First-principles data

Task: estimate the HSE06 hybrid DFT result for a neutral Al vacancy (next to 9 Al, 1 Rh and 1 Ru) in RuRhAl12 (Amm2) (28-atom cell, from the pure elements) (remark: doubtful: it includes the strain energy of another functional's geometry).
Answer: formation energy 0.62 eV

Q: What does r2SCAN meta-GGA give for Y2MnSe3S (R-3m)?
A: The calculated band gap is 0.98 eV.

Q: What does GAM give for Co2NiCuAl4 (P4mm)?
A: The density of states within about 0.4 eV of the Fermi level is 0.429 states/eV per atom.

Q: What does HSE06 hybrid DFT give for the (110) surface of Ca2RuRhO6 (C2/m) (11.9 Å film) (remark: doubtful)?
A: The work function is 4.95 eV.

Task: estimate the HSE06 hybrid DFT result for ordered Ge0.4Si0.6 (C2/c).
Answer: shortest distance between two atoms other than H 2.349 Å

Q: What does DFT (PBEsol) give for La2Co2Ge2N (C2/m)?
A: The calculated band gap is 0.00 eV.

Q: What does MACE-MPA-0 (machine-learned potential) give for Cs2LiAgBr4 (P4mm)?
A: The volume is 36.9 Å³/atom.

Task: estimate the MS1 result for a Rh atom occupying an Os lattice site (Rh_Os) in Li4OsH6 (R-3c) (site fraction 1/4).
Answer: substitution energy 0.38 eV

Task: estimate the HISS+SOC result for Co4Hf2SiGe3 (Amm2) (remark: doubtful: it includes the strain energy of another functional's geometry).
Answer: energy of mixing from Co2HfSi2 and Co2HfGe2 in the I4/mmm structure -0.001 meV/atom

Task: estimate the HSE06 hybrid DFT result for CrPtPd6 (P4/mmm).
Answer: density of states within about 0.4 eV of the Fermi level 0.747 states/eV per atom, spin polarisation near the Fermi level 60.54 % and largest spin moment on one atom 3.701 μB

Task: estimate the HSE12s result for a neutral vacancy on the Cu sublattice (V_Cu) in LaCu2GaGe (I4mm) (supercell of 25 atoms).
Answer: density of states within about 0.4 eV of the Fermi level 0.340 states/eV per atom

Task: estimate the PBEsol+DMFT result for full-Heusler HfNi2Sn.
Answer: largest lasting moment of a d shell in the paramagnet 0.052 μB and largest instantaneous moment of a d shell 0.970 μB